Q: What does PBEsol give for the (11-20) ordered AlP0.2Sb0.8 surface in R3m (8.5 Å thick film)?
A: The electron affinity (EA) is 4.28 eV.

Q: What does PBEsol give for the (11-20) SnCdPb2Se4 surface in R3m (8.4 Å thick film)?
A: The electron affinity (EA) is 3.76 eV.

Task: estimate the BEEF-vdW result for the (001) surface of PbO2 in Pnma (14.1 Å film) (remark: doubtful: the cells may differ in a second way, such as a distortion that only some of them made, so their differences needn't come from the stated change).
Answer: electron affinity (EA) 8.00 eV

Task: estimate the HSE06 result for the (010) ordered In0.25Al0.75P surface in Cm (7.9 Å thick film).
Answer: electron affinity (EA) 3.55 eV

Task: estimate the HISS+SOC result for the (110) surface of Cs2RbAsF6 in Fm-3m (10.0 Å film).
Answer: electron affinity (EA) 1.32 eV

Task: estimate the r²SCAN result for the (101) In2FeSe4 surface in I-42m (5.1 Å thick film) (remark: doubtful).
Answer: electron affinity (EA) 4.59 eV

Q: What does HISS give for the (11-20) surface of CsFeGaF6 in P312 (8.1 Å film)?
A: The electron affinity (EA) is 2.12 eV.

Task: estimate the LDA result for the (100) surface of Mg2HfO4 in C2/m (10.6 Å film).
Answer: electron affinity (EA) 2.52 eV

Task: estimate the HISS+SOC result for a nanosheet of BiCaBS4 in C2/m (number of layers: 1).
Answer: electron affinity (EA) 3.79 eV

Q: What does PBEsol give for the (001) CuBaBSe3 surface in C2/m (7.1 Å thick film)?
A: The electron affinity (EA) is 3.44 eV.

Task: estimate the HSE12 result for the (100) VCsSSe2 surface in P-1 (10.9 Å thick film) (remark: doubtful: this k-mesh is coarse for a metal).
Answer: electron affinity (EA) 3.24 eV

Q: What does PBEsol give for a sheet of Bi2Sb2SeSTe4?
A: The electron affinity (EA) is 4.43 eV.